the reaction AlH3Br* → AlH3* + Br* on Al-terminated Al3Ta(110); rev-vdW-DF2 (remark: this method missed its lab check); transition-state energy relative to the adsorbed reactant 0.12 eV
cleavage of fluorine from surface-bound PF3, with PF2 and F both staying adsorbed, on CoSi2(111) terminated by silicon; r2SCAN+rVV10//rev-vdW-DF2 (remark: the same calculation in rev-vdW-DF2 missed its lab check); transition-state energy relative to the adsorbed reactant 1.09 eV; transition-state energy referenced to the vapour-phase reactant -0.60 eV
AlH3F* ⟶ AlH2F* + H* at the Al-terminated (110) facet of γ-phase TiAl; optB88-vdW//rev-vdW-DF2 (remark: the same calculation in rev-vdW-DF2 missed its lab check; a bond is so stretched that an adsorbate may be little more than its pieces); transition-state energy relative to the adsorbed reactant 0.30 eV
cleavage of bromine from surface-bound MoOBr4, with MoOBr3 and Br both staying adsorbed, on Mo3Si(110) terminated by silicon; RPBE//rev-vdW-DF2; transition-state energy relative to the adsorbed reactant 0.06 eV; transition-state energy referenced to the vapour-phase reactant -1.82 eV
reaction SiN(CH3)2* → N(CH3)2* + Si* on Si-terminated PtSi(011) (axes b < a < c); r2SCAN+rVV10//rev-vdW-DF2 (remark: the same calculation in rev-vdW-DF2 missed its lab check); transition-state energy relative to the adsorbed reactant 0.27 eV
step Al(CH3CH(CH2)CH3)Cl2* → AlCl2* + CH3CH(CH2)CH3* on the Al/Sc-terminated Al3Sc(111) surface; optB88-vdW//rev-vdW-DF2 (remark: the same calculation in rev-vdW-DF2 missed its lab check); transition-state energy relative to the adsorbed reactant 0.90 eV; transition-state energy referenced to the vapour-phase reactant -1.08 eV
BC(a) → B(a) + C(a) bond-breaking step on the Mo(110) slab; optB88-vdW//rev-vdW-DF2 (remark: the same calculation in rev-vdW-DF2 missed its lab check); transition-state energy relative to the adsorbed reactant 1.29 eV
elementary step CH2NC(CH3)NC* + * → CHNC(CH3)NC* + H* on Rh(111); r2SCAN+rVV10//rev-vdW-DF2 (remark: the same calculation in rev-vdW-DF2 missed its lab check; the slab's lower magnetic state isn't used); transition-state energy relative to the adsorbed reactant 0.35 eV
reaction cyclo[CH(SiH2)CHCHCHCH]* → cyclo[CH(SiH)CHCHCHCH]* + H* on Si-terminated hexagonal MoSi2(10-11); RPBE//rev-vdW-DF2; transition-state energy relative to the adsorbed reactant 0.03 eV
dissociation of adsorbed HfNCl2 into adsorbed HfCl2 and N on Hf/N-terminated HfN(100); rev-vdW-DF2 (remark: this method missed its lab check; the program warned about an electronic state); transition-state energy relative to the adsorbed reactant 3.09 eV
elementary step CH3CH2OH* + * → CH3CHOH* + H* on Ni(111); rev-vdW-DF2 (remark: this method missed its lab check); transition-state energy relative to the adsorbed reactant 0.77 eV; transition-state energy referenced to the vapour-phase reactant 0.11 eV
elementary step W(OH)* → W* + OH* on the Si-terminated (112) surface of the tetragonal polymorph of WSi2; RPBE//rev-vdW-DF2; transition-state energy relative to the adsorbed reactant 1.95 eV
SiH3SiH* → SiH3* + SiH* on Si-terminated C54-TiSi2(111); RPBE//rev-vdW-DF2 (remark: the saddle has no imaginary mode on a rigid slab); transition-state energy relative to the adsorbed reactant 0.53 eV
elementary step CH3C(O)N* + * → CH2C(O)N* + H* on Cu(111); RPBE//rev-vdW-DF2; transition-state energy relative to the adsorbed reactant 2.17 eV
the reaction SiHF3* → SiHF2* + F* on Si-terminated NbSi2(10-12); RPBE//rev-vdW-DF2; transition-state energy relative to the adsorbed reactant 0.56 eV; transition-state energy referenced to the vapour-phase reactant 0.63 eV
COH* → OH* + C* on Ir(211); RPBE//rev-vdW-DF2; transition-state energy relative to the adsorbed reactant 1.58 eV